CoCuAl2 (P4/mmm), (110) surface, 6.0 Å film
functional: PBEsol
surface energy: 1.8 J/m2

Ti2FeCuO6 (R3, rhombohedral), Ga substituting for Ti (site 2 of 2), 1 in 8
functional: r2SCAN
substitution energy: 4.3 eV

CdMgS2 (11-20) (P3m1, trigonal), 10.2 Å film
functional: r2SCAN
ionization potential: 6.5 eV

TaWN2 (Imm2), (100) surface, 7.2 Å film
functional: PBEsol
density of states within about 0.2 eV of the Fermi level: 0.466 states/eV per atom

ZrHfSi2O8 (I-4m2, tetragonal), neutral Zr-on-Si antisite defect (site 1 of 2), 36-atom cell, from the pure elements
functional: r2SCAN
remark: doubtful: it includes the strain energy of another functional's geometry
formation energy: 1.7 eV

AlNi2O4 (I4_1/amd, tetragonal)
functional: LDA
remark: not the ground state
largest spin moment on one atom: 1.223 μB

CuO (P63mc), N substituting for O, 1 in 18
functional: PBEsol
lattice constant a: 3.074 Å
lattice constant c: 5.349 Å
mean distance from the doped site to its 4 nearest neighbours: 1.830 Å
change in volume per atom: -0.236 %

GaLiSe2 (11-20) (R3m, rhombohedral), 6.1 Å film
functional: PET-OMAD-S (machine-learned potential)
surface energy: 0.3 J/m2

delta-TiH2
functional: vdW-DF2
density of states within about 0.4 eV of the Fermi level: 0.495 states/eV per atom

ReBaO3 (Pm-3m, cubic)
functional: PBEsol
remark: doubtful
density of states within about 0.4 eV of the Fermi level: 0.556 states/eV per atom

khatyrkite (CuAl2), (101) slab, 5.7 Å film
functional: PBE+D4
density of states within about 0.2 eV of the Fermi level: 0.327 states/eV per atom

In2Al2SiO8 (C2/m)
functional: SevenNet-0 (machine-learned potential)
shear modulus (Hill average): 61.65 GPa
Young's modulus (Hill average): 162.1 GPa
highest zone-centre vibration of the computed cell: 811.5 cm⁻¹
Poisson's ratio (Hill average): 0.315
longitudinal speed of sound in a polycrystal: 6.778 km/s
transverse speed of sound in a polycrystal: 3.526 km/s